Calculated properties

| formula | symmetry | functional | remark | formation energy from the elements [eV per atom] | expt. |
|---|---|---|---|---|---|
| NiSi | F$\bar{4}$3m, cubic | PBEsol | doubtful: it includes the strain energy of another functional's geometry | 0.27 | NiSi (Pnma): formation enthalpy = -89.6 kJ/mol (298 K) |
| La$_{2}$YScO$_{6}$ | P3m1, trigonal | PBE | - | -3.40 | - |
| HfNb$_{3}$N$_{4}$ | R$\bar{3}$m, rhombohedral | PBEsol | - | -1.41 | - |
| TlGaSeTe | Cm | PET-MAD-S 1.6 (machine-learned potential) | doubtful: it includes the strain energy of another functional's geometry | -0.35 | - |
| Ga$_{2}$NAs | Cm, monoclinic | PET-MAD-S 1.6 (machine-learned potential) | - | -0.29 | - |
| CdHgSTe | R3m, rhombohedral | TPSS | - | -0.25 | - |
| InTaCl$_{8}$ | P2, monoclinic | LDA | doubtful: it includes the strain energy of another functional's geometry | -1.44 | - |
| Sn2GeC | Pmm2 | PBE+D3(BJ) | - | 0.58 | - |
| MgSn3O4 | P4mm | TPSS | doubtful: it includes the strain energy of another functional's geometry | -1.60 | - |
| IrPd$_{2}$NiSi$_{2}$ | P3m1, trigonal | PBEsol | - | -0.53 | - |
| TiW3N2 | Imm2 | r²SCAN | - | -0.54 | - |
| ZrMoTe$_{4}$ | P$\bar{6}$m2, hexagonal | r2SCAN+rVV10 | - | -0.56 | - |
| NaIF$_{2}$ | R$\bar{3}$m, rhombohedral | MS2 | doubtful: it includes the strain energy of another functional's geometry | -1.64 | - |
| Ta$_{3}$VO$_{10}$ | Pm, monoclinic | PBEsol | doubtful: it includes the strain energy of another functional's geometry | -2.76 | - |
| GeHfO$_{4}$ | F$\bar{4}$3m, cubic | SevenNet-l3i5 (machine-learned potential) | - | -2.48 | - |
| Lu$_{3}$V$_{2}$MnGe$_{6}$ | Cmmm, orthorhombic | PBE | - | -0.53 | - |
| CoPdGeSi | Pm | PBE | - | -0.38 | - |
| ZrNbN2 | I41/amd | PET-OMAD-S (machine-learned potential) | - | -1.57 | - |
| CeCuSnH | P$\bar{3}$m1, trigonal | PBE | - | -0.46 | - |
| Re$_{2}$SeTe$_{3}$ | P2$_{1}$/m, monoclinic | LDA | doubtful: it includes the strain energy of another functional's geometry | -0.06 | - |
| HfVN2 | P4/mmm | PBEsol | - | -1.51 | - |
| GeSi3C3Sn | P3m1 | WC | doubtful: it includes the strain energy of another functional's geometry | 0.40 | - |
| cubic perovskite YAlO3 | Pm-3m | PBE | - | -3.18 | YAlO3 (perovskite, Pnma): formation enthalpy = -1813.4 kJ/mol (298 K) |
| Ge2NF | Aem2 | PBEsol | doubtful: it includes the strain energy of another functional's geometry | -0.43 | - |